Relaxed structures from a DFT study of these cases:
- the sublimation Cu3(C5BrF6N2)3(s) → Cu3(C5BrF6N2)3(g) (C5BrF6N2 has SMILES FC(F)(F)c1n[n-]c(C(F)(F)F)c1Br); molecular crystal, an ordered model of a disordered crystal
- the sublimation 1/3 Cu3(C5BrF6N2)3(s) → CuBrC5F6N2(g) (C5BrF6N2 has SMILES FC(F)(F)c1n[n-]c(C(F)(F)F)c1Br); molecular crystal, an ordered model of a disordered crystal
- solid Cu3(C5BrF6N2)3 (C5BrF6N2 has SMILES FC(F)(F)c1n[n-]c(C(F)(F)F)c1Br); molecular crystal, an ordered model of a disordered crystal
- gaseous Cu3(C5BrF6N2)3 (C5BrF6N2 has SMILES FC(F)(F)c1n[n-]c(C(F)(F)F)c1Br); an ordered model of a disordered crystal
- gaseous CuBrC5F6N2, the monomer of Cu3(C5BrF6N2)3 (C5BrF6N2 has SMILES FC(F)(F)c1n[n-]c(C(F)(F)F)c1Br); an ordered model of a disordered crystal

They can include metastable forms, forms that only their symmetry keeps from distorting, and reference structures, such as a clean host or a free molecule. Many lattices were held, and may come from another functional.

The crystal (Cu3(C5BrF6N2)3), relaxed in rev-vdW-DF2 with the lattice free:
{"group": "P2_1/c", "cell": {"a": 13.876, "b": 23.612, "c": 18.485, "beta": 122.86}, "sites": [["Br", "4e", 0.3368, 0.0102, 0.465], ["Br", "4e", 0.3506, 0.5211, 0.2684], ["Br", "4e", 0.3532, 0.7463, 0.5242], ["Br", "4e", 0.3548, 0.2454, 0.7288], ["Br", "4e", 0.3631, 0.7248, 0.7421], ["Br", "4e", 0.3649, 0.0089, 0.9998], ["C", "4e", 0.1069, 0.047, 0.4869], ["C", "4e", 0.1168, 0.2204, 0.2411], ["C", "4e", 0.1308, 0.6935, 0.7552], ["C", "4e", 0.1381, 0.0452, 0.019], ["C", "4e", 0.1391, 0.7048, 0.9931], ["C", "4e", 0.1402, 0.563, 0.2523], ["C", "4e", 0.1425, 0.702, 0.5056], ["C", "4e", 0.1542, 0.0301, 0.7633], ["C", "4e", 0.1589, 0.6253, 0.2532], ["C", "4e", 0.162, 0.6436, 0.9882], ["C", "4e", 0.1661, 0.6399, 0.5146], ["C", "4e", 0.1919, 0.0904, 0.7729], ["C", "4e", 0.1922, 0.0879, 0.4916], ["C", "4e", 0.1959, 0.178, 0.2403], ["C", "4e", 0.207, 0.7477, 0.5061], ["C", "4e", 0.2084, 0.6489, 0.7576], ["C", "4e", 0.2108, 0.5181, 0.2606], ["C", "4e", 0.215, 0.0878, 0.0159], ["C", "4e", 0.2881, 0.0785, 0.4869], ["C", "4e", 0.2936, 0.186, 0.2374], ["C", "4e", 0.307, 0.6562, 0.7558], ["C", "4e", 0.3101, 0.079, 0.0098], ["C", "4e", 0.3379, 0.1314, 0.2458], ["C", "4e", 0.34, 0.1318, 0.5021], ["C", "4e", 0.3481, 0.6013, 0.7615], ["C", "4e", 0.351, 0.1336, 0.012], ["C", "4e", 0.4453, 0.1116, 0.2536], ["C", "4e", 0.4453, 0.1486, 0.5046], ["C", "4e", 0.4526, 0.1538, 0.0114], ["C", "4e", 0.453, 0.581, 0.7658], ["Cu", "4e", 0.0673, 0.5549, 0.7542], ["Cu", "4e", 0.0707, 0.0814, 0.2524], ["Cu", "4e", 0.0765, 0.1824, 0.5153], ["Cu", "4e", 0.0805, 0.1837, 0.0153], ["Cu", "4e", 0.2751, 0.015, 0.2633], ["Cu", "4e", 0.2851, 0.2492, 0.5216], ["F", "4e", 0.0011, 0.0716, 0.4511], ["F", "4e", 0.0052, 0.203, 0.193], ["F", "4e", 0.0552, 0.0258, 0.9387], ["F", "4e", 0.0571, 0.6534, 0.2006], ["F", "4e", 0.0576, 0.7141, 0.6731], ["F", "4e", 0.0624, 0.6156, 0.9321], ["F", "4e", 0.0638, 0.6737, 0.7827], ["F", "4e", 0.0824, 0.0675, 0.0547], ["F", "4e", 0.0942, 0.0008, 0.4388], ["F", "4e", 0.1036, 0.6119, 0.4374], ["F", "4e", 0.1231, 0.2287, 0.7102], ["F", "4e", 0.1363, 0.6159, 0.5675], ["F", "4e", 0.1381, 0.0282, 0.5667], ["F", "4e", 0.1413, 0.1232, 0.8041], ["F", "4e", 0.1422, 0.2291, 0.3233], ["F", "4e", 0.1662, 0.1136, 0.6966], ["F", "4e", 0.1906, 0.7384, 0.8054], ["F", "4e", 0.1971, 0.5009, 0.5667], ["F", "4e", 0.2061, 0.6469, 0.3344], ["F", "4e", 0.2103, 0.6169, 0.0659], ["F", "4e", 0.2294, 0.6389, 0.2265], ["F", "4e", 0.2343, 0.6358, 0.9606], ["F", "4e", 0.2779, 0.6282, 0.5479], ["F", "4e", 0.3075, 0.0957, 0.8284], ["F", "4e", 0.4206, 0.1936, 0.9478], ["F", "4e", 0.4235, 0.1584, 0.424], ["F", "4e", 0.4259, 0.062, 0.2088], ["F", "4e", 0.4309, 0.5625, 0.6885], ["F", "4e", 0.4658, 0.1225, 0.7064], ["F", "4e", 0.4688, 0.6797, 0.4127], ["F", "4e", 0.4696, 0.6005, 0.1631], ["F", "4e", 0.4719, 0.6077, 0.9591], ["F", "4e", 0.4866, 0.1498, 0.2222], ["F", "4e", 0.4918, 0.1971, 0.5506], ["F", "4e", 0.4927, 0.6115, 0.5017], ["F", "4e", 0.4975, 0.0366, 0.6778], ["N", "4e", 0.0408, 0.7214, 0.9862], ["N", "4e", 0.0426, 0.7213, 0.4933], ["N", "4e", 0.0472, 0.5427, 0.25], ["N", "4e", 0.0552, 0.0147, 0.7562], ["N", "4e", 0.1836, 0.1221, 0.2503], ["N", "4e", 0.1874, 0.1434, 0.5083], ["N", "4e", 0.19, 0.593, 0.7618], ["N", "4e", 0.1994, 0.1441, 0.0201], ["N", "4e", 0.2707, 0.0935, 0.2536], ["N", "4e", 0.2762, 0.5637, 0.7644], ["N", "4e", 0.2777, 0.1704, 0.5142], ["N", "4e", 0.2832, 0.1722, 0.0181]]}

A free molecule (3 Br, 15 C, 3 Cu, 18 F and 6 N atoms), relaxed in rev-vdW-DF2:
45
pbc="F F F"
F 4.267 -1.639 1.173
F 3.304 -3.381 2.103
F 4.86 -3.67 0.583
F 3.285 0.88 5.026
F 2.89 -0.693 3.544
F 4.183 1.004 3.027
F -0.29 -4.66 -2.727
F -0.017 -2.695 -3.675
F 1.48 -4.273 -3.966
F -0.292 5.074 2.348
F -1.257 4.167 4.096
F -1.906 3.607 2.074
F -2.739 -2.385 -2.719
F -4.62 -1.544 -3.478
F -2.745 -1.178 -4.557
F -2.233 3.993 -0.747
F -4.188 3.334 0.014
F -4.004 4.08 -2.042
Br 3.485 -5.268 -1.715
Br 1.764 3.636 5.143
Br -5.288 1.585 -3.495
Cu 1.49 -0.48 1.003
Cu -0.559 -1.078 -1.375
Cu -0.917 1.584 0.382
C 2.524 -3.739 -1.225
C 1.252 2.569 3.695
C -3.773 1.151 -2.488
C 2.749 -2.88 -0.143
C 1.854 1.401 3.216
C 1.381 -3.225 -1.847
C 0.187 2.8 2.817
C -3.067 -0.057 -2.494
C -3.089 1.952 -1.566
N 1.784 -1.928 -0.117
N 1.196 0.979 2.108
N 0.941 -2.143 -1.161
N 0.174 1.841 1.86
N -2.024 0.026 -1.634
N -2.046 1.255 -1.053
C 3.799 -2.9 0.921
C 3.051 0.655 3.71
C 0.645 -3.717 -3.052
C -0.814 3.91 2.837
C -3.297 -1.287 -3.312
C -3.383 3.338 -1.092

A free molecule (3 Br, 15 C, 3 Cu, 18 F and 6 N atoms), relaxed in rev-vdW-DF2:
45
pbc="F F F"
F 0.635 3.788 -4.429
F 0.792 1.605 -4.236
F -1.001 2.507 -5.13
F 3.058 -2.538 -4.48
F 1.375 -1.152 -4.214
F 3.437 -0.39 -4.233
F -2.481 3.483 1.283
F -2.393 5.338 0.111
F -4.007 3.896 -0.246
F 3.437 -1.952 2.105
F 5.278 -2.378 0.988
F 3.744 -3.931 1.199
F -4.909 -0.476 3.113
F -3.854 1.231 3.995
F -3.97 1.022 1.81
F -0.702 -4.134 4.086
F 0.488 -2.633 5.153
F 1.035 -3.213 3.104
Br -2.073 5.302 -3.152
Br 5.224 -3.165 -2.183
Br -3.089 -2.136 5.336
Cu 0.528 0.251 -1.762
Cu -1.404 0.935 0.66
Cu 0.848 -1.209 1.107
C -1.514 3.747 -2.28
C 3.7 -2.27 -1.573
C -2.159 -1.484 3.853
C -0.703 2.731 -2.794
C 2.725 -1.616 -2.332
C -1.832 3.324 -0.987
C 3.285 -2.106 -0.248
C -2.551 -0.468 2.976
C -0.905 -1.888 3.387
N -0.56 1.754 -1.866
N 1.789 -1.087 -1.504
N -1.258 2.119 -0.756
N 2.127 -1.404 -0.222
N -1.576 -0.269 2.057
N -0.564 -1.144 2.308
C -0.07 2.658 -4.144
C 2.651 -1.427 -3.813
C -2.677 4.01 0.037
C 3.936 -2.593 1.007
C -3.818 0.325 2.976
C -0.022 -2.964 3.932

A free molecule (1 Br, 5 C, 1 Cu, 6 F and 2 N atoms), relaxed in rev-vdW-DF2:
15
pbc="F F F"
F -0.475 2.723 1.866
F -2.523 2.004 1.524
F -1.215 0.965 2.952
F 1.887 -2.492 -0.535
F 1.038 -1.98 -2.498
F 2.626 -0.738 -1.618
Cu -1.487 -1.068 -2.742
Br 1.976 0.223 1.708
N -1.525 0.394 -0.402
C 0.521 0.109 0.532
C -0.745 0.712 0.645
C 0.458 -0.602 -0.662
N -0.787 -0.405 -1.193
C -1.248 1.597 1.736
C 1.498 -1.441 -1.312
